Computed values

1. anatase O₂Ti (I4₁/amd, #141), silicon-for-oxygen substitution, with the pure elements as reservoirs: HSE06 (remark: an unsure finite-size correction; not checked against measurements) formation energy (EF = Eg/2) -6.38 eV, most stable charge state with the Fermi level at midgap 6 e, formation energy at the VBM for charge state +6 -17.42 eV
2. GaP, sulfur-for-phosphorus substitution, with the pure elements as reservoirs: HSE06 (remark: not checked against measurements) formation energy (EF = Eg/2) -0.01 eV, most stable charge state with the Fermi level at midgap 1 e, formation energy at the VBM for charge state +1 -1.14 eV, formation energy at the VBM for charge state 0 1.04 eV
3. 2H-MoS2 (P63/mmc), interstitial Cr, with the pure elements as reservoirs: rev-vdW-DF2 with HSE06 band edges (remark: a lower state may be missing; not checked against measurements) formation energy (EF = Eg/2) 1.69 eV, most stable charge state with the Fermi level at midgap 1 e
4. B-O₅Ta₂, beryllium-for-tantalum substitution, in the growth that favours it most, with chemical potentials relative to the elements of -4.85 eV for Be and -8.07 eV for Ta: r²SCAN with HSE06 band edges (remark: not checked against measurements) formation energy (EF = Eg/2) 2.74 eV
5. diamond-cubic Ge (Fd-3m), interstitial W, with the pure elements as reservoirs: HSE06 (remark: an unsure finite-size correction; a lower state may be missing; a hybrid suits this metal reservoir poorly; not checked against measurements) formation energy (EF = Eg/2) 5.25 eV, most stable charge state with the Fermi level at midgap 1 e, formation energy at the VBM for charge state +1 4.87 eV, formation energy at the VBM for charge state 0 5.33 eV
6. HfZrO4 (Cmmm), Ta on Zr's site, with the pure elements as reservoirs: HSE06 (remark: a hybrid suits this metal reservoir poorly; not checked against measurements) formation energy (EF = Eg/2) 1.16 eV, most stable charge state with the Fermi level at midgap 1 e, formation energy at the VBM for charge state +1 -1.50 eV, formation energy at the VBM for charge state 0 3.01 eV
7. Si, substitutional strontium, with the pure elements as reservoirs: rev-vdW-DF2 with HSE06 band edges (remark: not converged with the cell's size; not checked against measurements) formation energy (EF = Eg/2) 2.93 eV, most stable charge state with the Fermi level at midgap 0.00 e
8. 4H-CSi (P6₃mc, #186), tungsten-for-silicon substitution, on the 2a site with 4 C neighbours at a mean 1.88 Å, with the pure elements as reservoirs: rev-vdW-DF2 with HSE06 band edges (remark: not checked against measurements) formation energy (EF = Eg/2) 4.41 eV, most stable charge state with the Fermi level at midgap 1 e
9. MgO, palladium-for-magnesium substitution, with the pure elements as reservoirs: HSE06 (remark: a hybrid suits this metal reservoir poorly; not checked against measurements) formation energy (EF = Eg/2) 5.75 eV, most stable charge state with the Fermi level at midgap 0.00 e, formation energy at the VBM for charge state +2 1.82 eV, formation energy at the VBM for charge state +1 3.52 eV, formation energy at the VBM for charge state 0 5.75 eV, formation energy at the VBM for charge state -1 10.01 eV
10. alpha-Al₂O₃ (R3̄c, #167), platinum-for-aluminum substitution, with the pure elements as reservoirs: r²SCAN with HSE06 band edges (remark: not checked against measurements) formation energy (EF = Eg/2) 9.17 eV, most stable charge state with the Fermi level at midgap 1 e
11. tetragonal GeO₂, indium-for-germanium substitution, with the pure elements as reservoirs: rev-vdW-DF2 with HSE06 band edges (remark: not checked against measurements) formation energy (EF = Eg/2) 2.54 eV, most stable charge state with the Fermi level at midgap -1 e
12. AlAs₄In₃ (P4̄3m, #215), titanium-for-indium substitution, an ordered alloy, with the pure elements as reservoirs: HSE06 (remark: a hybrid suits this metal reservoir poorly; not checked against measurements) formation energy (EF = Eg/2) -0.18 eV, most stable charge state with the Fermi level at midgap 0.00 e, formation energy at the VBM for charge state +1 -0.56 eV, formation energy at the VBM for charge state 0 -0.18 eV
13. tetragonal perovskite O₃PbTi, hydrogen interstitial defect, with the pure elements as reservoirs: HSE06 (remark: a lower state may be missing; not checked against measurements) formation energy (EF = Eg/2) 0.18 eV, most stable charge state with the Fermi level at midgap 1 e, formation energy at the VBM for charge state +1 -1.40 eV, formation energy at the VBM for charge state 0 1.37 eV, formation energy at the VBM for charge state -1 4.34 eV
14. β-Si3N4 (P63/m), interstitial Ti, with the pure elements as reservoirs: rev-vdW-DF2 with HSE06 band edges (remark: a lower state may be missing; not checked against measurements) formation energy (EF = Eg/2) 2.84 eV, most stable charge state with the Fermi level at midgap 1 e
15. 2H-MoSe₂, chromium-for-molybdenum substitution, with the pure elements as reservoirs: HSE06 (remark: a hybrid suits this metal reservoir poorly; not checked against measurements) formation energy (EF = Eg/2) 1.39 eV, most stable charge state with the Fermi level at midgap 0.00 e, formation energy at the VBM for charge state 0 1.39 eV, formation energy at the VBM for charge state -1 2.27 eV
16. Al₇InN₈ (Cm, #8), titanium interstitial defect, an ordered alloy, with the pure elements as reservoirs: HSE06 (remark: a lower state may be missing; a hybrid suits this metal reservoir poorly; not checked against measurements) formation energy (EF = Eg/2) 3.25 eV, most stable charge state with the Fermi level at midgap 2 e, formation energy at the VBM for charge state +4 -4.25 eV, formation energy at the VBM for charge state +3 -3.50 eV, formation energy at the VBM for charge state +2 -1.30 eV, formation energy at the VBM for charge state +1 2.46 eV
17. SeZn, phosphorus-for-zinc substitution, in the growth that favours it most, with chemical potentials relative to the elements of 0 eV for P and -1.5 eV for Zn: r²SCAN with HSE06 band edges (remark: not checked against measurements) formation energy (EF = Eg/2) 2.14 eV
18. cristobalite-like GeSe₂ (I4̄2d, #122), tantalum-for-germanium substitution, with the pure elements as reservoirs: r²SCAN+rVV10 with HSE06 band edges (remark: not checked against measurements) formation energy (EF = Eg/2) -0.36 eV, most stable charge state with the Fermi level at midgap 0.00 e
19. orthorhombic GeSe, nitrogen interstitial defect, with the pure elements as reservoirs: r²SCAN+rVV10 with HSE06 band edges (remark: a lower state may be missing; not checked against measurements) formation energy (EF = Eg/2) 1.91 eV, most stable charge state with the Fermi level at midgap -1 e
20. zinc-blende GeSi (F-43m), Sb on Ge's site, with the pure elements as reservoirs: rev-vdW-DF2 with HSE06 band edges (remark: not checked against measurements) formation energy (EF = Eg/2) 0.98 eV, most stable charge state with the Fermi level at midgap 1 e
21. wurtzite ZnO (P63mc), N on O's site, with the pure elements as reservoirs: HSE06 (remark: not checked against measurements) formation energy (EF = Eg/2) 5.08 eV, most stable charge state with the Fermi level at midgap 0.00 e, formation energy at the VBM for charge state +1 4.69 eV, formation energy at the VBM for charge state 0 5.08 eV, formation energy at the VBM for charge state -1 6.45 eV
22. baddeleyite (O₂Zr), fluorine interstitial defect, with the pure elements as reservoirs: HSE06 (remark: a lower state may be missing; not checked against measurements) formation energy (EF = Eg/2) -1.16 eV, most stable charge state with the Fermi level at midgap -1 e, formation energy at the VBM for charge state -1 1.48 eV
23. zinc-blende AlP (F-43m), interstitial N, with the pure elements as reservoirs: HSE06 (remark: a lower state may be missing; not checked against measurements) formation energy (EF = Eg/2) 1.89 eV, most stable charge state with the Fermi level at midgap 0.00 e, formation energy at the VBM for charge state +2 1.18 eV, formation energy at the VBM for charge state +1 1.42 eV, formation energy at the VBM for charge state 0 1.89 eV, formation energy at the VBM for charge state -1 3.49 eV
24. rutile F₂Mg (P4₂/mnm, #136), yttrium-for-magnesium substitution, with the pure elements as reservoirs: rev-vdW-DF2 with HSE06 band edges (remark: not checked against measurements) formation energy (EF = Eg/2) -1.56 eV, most stable charge state with the Fermi level at midgap 1 e
25. AsIn₄P₃ (P4̄3m, #215), copper interstitial defect, an ordered alloy, with the pure elements as reservoirs: r²SCAN+rVV10 with HSE06 band edges (remark: a lower state may be missing; not checked against measurements) formation energy (EF = Eg/2) 0.96 eV, most stable charge state with the Fermi level at midgap 1 e
26. o-HfO₂ (Pca2₁, #29), vanadium-for-hafnium substitution, with the pure elements as reservoirs: rev-vdW-DF2 with HSE06 band edges (remark: not checked against measurements) formation energy (EF = Eg/2) 4.44 eV, most stable charge state with the Fermi level at midgap -1 e
27. cubic O₃Sc₂ (Ia3̄, #206), zirconium-for-scandium substitution, on the 8a site with 6 O neighbours at a mean 2.12 Å, with the pure elements as reservoirs: HSE06 (remark: a hybrid suits this metal reservoir poorly; not checked against measurements) formation energy (EF = Eg/2) -0.25 eV, most stable charge state with the Fermi level at midgap 1 e, formation energy at the VBM for charge state +1 -3.11 eV, formation energy at the VBM for charge state 0 1.98 eV, formation energy at the VBM for charge state -1 7.24 eV
28. AsGa, sulfur-for-arsenic substitution, with the pure elements as reservoirs: rev-vdW-DF2 with HSE06 band edges (remark: not checked against measurements) formation energy (EF = Eg/2) -0.25 eV, most stable charge state with the Fermi level at midgap 1 e
29. Ta3N5 (Cmcm), W on Ta's site, on the 8f site with 6 N neighbours at a mean 2.09 Å, with the pure elements as reservoirs: HSE06 (remark: a hybrid suits this metal reservoir poorly; not checked against measurements) formation energy (EF = Eg/2) 1.93 eV, most stable charge state with the Fermi level at midgap 1 e, formation energy at the VBM for charge state +1 0.80 eV, formation energy at the VBM for charge state 0 2.99 eV
30. Si2ON2 (Cmc21), Cr on Si's site, with the pure elements as reservoirs: HSE06 (remark: a hybrid suits this metal reservoir poorly; not checked against measurements) formation energy (EF = Eg/2) 3.25 eV, most stable charge state with the Fermi level at midgap 0.00 e, formation energy at the VBM for charge state +1 2.46 eV, formation energy at the VBM for charge state 0 3.25 eV, formation energy at the VBM for charge state -1 6.55 eV, formation energy at the VBM for charge state -2 11.64 eV
31. orthorhombic Sb₂Se₃, zinc-for-antimony substitution, on the 4c site with 6 Se neighbours at a mean 2.95 Å, with the pure elements as reservoirs: r²SCAN+rVV10 with HSE06 band edges (remark: not checked against measurements) formation energy (EF = Eg/2) -0.26 eV, most stable charge state with the Fermi level at midgap -1 e
32. A-type La₂O₃, zirconium-for-lanthanum substitution, with the pure elements as reservoirs: HSE06 (remark: a lower state may be missing; a hybrid suits this metal reservoir poorly; not checked against measurements) formation energy (EF = Eg/2) -0.22 eV, most stable charge state with the Fermi level at midgap 1 e, formation energy at the VBM for charge state +1 -2.86 eV